Computed values

With LDA, we obtain for La2GaO2 (I4/mmm) a formation energy of -2.53 eV per atom.

With SOGGA, we obtain for monoclinic Sn8AuPdLa4 (Cm) (remark: doubtful: it includes the strain energy of another functional's geometry) a formation energy of -0.77 eV per atom.

Calculations on Ni3Au (I4/mmm) with PBEsol yield a formation energy of 0.09 eV per atom.

With PBE, we obtain for hexagonal Ni3Fe6CaAs5 (P63/mmc) a formation energy of -0.25 eV per atom.

Calculations on monoclinic FeLa2MgO6 (C2/m) with MS-B86bl (remark: doubtful: it includes the strain energy of another functional's geometry) yield a formation energy of -2.63 eV per atom.

Calculations on monoclinic Zn2GeSn3O6 (Cm) with HSE06 yield a formation energy of -1.21 eV per atom.

With PBEsol, we obtain for orthorhombic Al8Cu3Ru (C222) a formation energy of -0.23 eV per atom.

Calculations on C18H4Cl4N4S4 (P-1) with PET-OMat-S+D3(BJ) (machine-learned potential) (remark: doubtful: it relaxed to a cell whose proportions differ from the given one's by over 8%) yield a formation energy of 0.01 eV per atom.

With r2SCAN, we obtain for rhombohedral Bi3AsS2Te4 (R3m) (remark: doubtful: it includes the strain energy of another functional's geometry) a formation energy of -0.18 eV per atom.

Calculations on trigonal Ba3P2O2Se6 (P-3m1) with PBEsol yield a formation energy of -1.52 eV per atom.

Calculations on tetragonal SnIn4Ni3 (P4mm) with PET-OMat-S (machine-learned potential) yield a formation energy of -0.05 eV per atom.

With MACE-MPA-0 (machine-learned potential), we obtain for MgPd4O8 (R-3m) a formation energy of -0.79 eV per atom.

With BEEF-vdW, we obtain for LuPt2Al (Fm-3m) a formation energy of -1.02 eV per atom.

With LDA, we obtain for CrMn2Br6 (C2/m) (remark: doubtful: it includes the strain energy of another functional's geometry) a formation energy of -0.90 eV per atom.

Calculations on y-Y2Si2O7 with SevenNet-0 (machine-learned potential) yield a formation energy of -3.26 eV per atom.

With SevenNet-l3i5 (machine-learned potential), we obtain for InCdTiCl6 (P312) a formation energy of -1.30 eV per atom.

With r2SCAN+rVV10, we obtain for hexagonal CdPd3 (P63/mmc) a formation energy of -0.29 eV per atom.

Calculations on monoclinic Sn2TiWSe8 (C2/m) with PBEsol yield a formation energy of -0.49 eV per atom.

Calculations on trigonal Mo2ReS3Se3 (P3m1) with rev-vdW-DF2 yield a formation energy of -0.65 eV per atom.

With PBEsol, we obtain for tetragonal W2Cr5 (I4/mmm) a formation energy of 0.10 eV per atom.

With LDA, we obtain for Pb5Hg2Se2Te5 (R3m) (remark: doubtful: it includes the strain energy of another functional's geometry) a formation energy of -0.31 eV per atom.

Calculations on C30H12S4 (P-1) with mBEEF (remark: doubtful: it includes the strain energy of another functional's geometry) yield a formation energy of 0.03 eV per atom.

With SevenNet-l3i5 (machine-learned potential), we obtain for 4H-ZnSe (P63mc) (started as P63mc (form 2)) a formation energy of -0.71 eV per atom. Experiment gives ZnSe (F-43m) a formation enthalpy of -163 kJ/mol (298 K).

Calculations on rhombohedral In2AgNi2Pd3 (R3m) with r2SCAN yield a formation energy of -0.19 eV per atom.

Calculations on orthorhombic Sc2O2Se (Immm) with r2SCAN yield a formation energy of -3.26 eV per atom.

With PBEsol, we obtain for rhombohedral CoBaC2O6 (R-3m) a formation energy of -1.72 eV per atom.

With r2SCAN, we obtain for tetragonal CoFeCaSiGe (P4mm) a formation energy of -0.41 eV per atom.

Calculations on orthorhombic FeYO3 (Imma) with r2SCAN yield a formation energy of -2.73 eV per atom.

Calculations on tetragonal Ta3V5 (P4/mmm) with LDA (remark: doubtful: it includes the strain energy of another functional's geometry) yield a formation energy of 0.06 eV per atom.

With TPSS, we obtain for tetragonal CrRuLaSi2 (I-4m2) (remark: doubtful: it includes the strain energy of another functional's geometry) a formation energy of -0.61 eV per atom.

With PBEsol, we obtain for TiTaV2O6 (R3) (remark: doubtful) a formation energy of -2.55 eV per atom.

Calculations on orthorhombic Fe4Au2Ag (Cmmm) with PBEsol yield a formation energy of 0.24 eV per atom.